First-principles data

Y6BeI12 in Pm was studied in r2SCAN meta-GGA, where its density equals 4.84 g/cm³, its energy above competing phases equals 165 meV/atom and its cohesive energy equals 3.55 eV/atom.